{"formula": "monoclinic RuLa₂Ca", "sg": "C2/m", "xc": "r2SCAN+SOC", "DOS within ~0.4 eV of EF [states/eV per atom]": 0.791}
{"formula": "orthorhombic Al₁₂Mo₂TiTa", "sg": "Fmmm", "case": "Ge replacing Al (Ge(Al)) (next to 8 Al and 4 Mo), sublattice concentration 1/24", "xc": "PBEsol", "DOS within ~0.4 eV of EF [states/eV per atom]": 0.381}
{"formula": "orthorhombic Al₃AgAu₄Ca₂", "sg": "C222", "case": "In replacing Au (In(Au)) (site 2 of 3), sublattice concentration 1/12", "xc": "PBEsol", "DOS within ~0.4 eV of EF [states/eV per atom]": 0.418}
{"formula": "RhPtGe", "sg": "F-43m", "case": "neutral Pt-on-Rh antisite, 24-atom cell", "xc": "PBEsol", "DOS within ~0.4 eV of EF [states/eV per atom]": 0.314}
{"formula": "orthorhombic PbO₂ (lead(IV) oxide)", "sg": "Pnma", "case": "Cu replacing Pb (Cu(Pb)), sublattice concentration 1/8", "xc": "PBEsol", "DOS within ~0.4 eV of EF [states/eV per atom]": 0.282, "spin polarisation in the vicinity of the Fermi level [%]": 8.50, "total spin magnetic moment of the cell [μB]": 0.987, "maximum local spin moment [μB]": 0.361}
{"formula": "tetragonal WTi₄Ge₃", "sg": "I4/mcm", "xc": "PBEsol", "DOS within ~0.4 eV of EF [states/eV per atom]": 0.764, "VRH shear modulus G [GPa]": 84.09, "modulus of elasticity (Hill average) [GPa]": 215.9, "c11 [GPa]": 329.7, "c12 [GPa]": 109.7, "c13 [GPa]": 76.83}
{"formula": "trigonal MoTa₂Si₂C₅", "sg": "P3m1", "case": "B replacing Si (B(Si)) (site 1 of 2), sublattice concentration 1/8", "xc": "r²SCAN", "DOS within ~0.4 eV of EF [states/eV per atom]": 0.408}
{"formula": "trigonal Al₅CuTi₄", "sg": "P3m1", "case": "neutral Al monovacancy (V(Al)) (site 5 of 5), supercell size: 40 atoms", "xc": "HSE06", "DOS within ~0.4 eV of EF [states/eV per atom]": 0.509}
{"formula": "La14AlSn", "sg": "P4/mmm", "case": "neutral He interstitial, 32-atom cell", "xc": "rMS-RPBEl", "DOS within ~0.4 eV of EF [states/eV per atom]": 1.272}
{"formula": "Nb3Ru", "sg": "Pm-3n", "xc": "r²SCAN", "DOS within ~0.4 eV of EF [states/eV per atom]": 0.700}
{"formula": "rhombohedral In₂Ir₃Zr₂", "sg": "R3̄m", "xc": "HSEsol", "DOS within ~0.4 eV of EF [states/eV per atom]": 0.216}
{"formula": "rhombohedral NbZr₃S₈", "sg": "R3̄m", "xc": "rVV10", "DOS within ~0.4 eV of EF [states/eV per atom]": 0.362}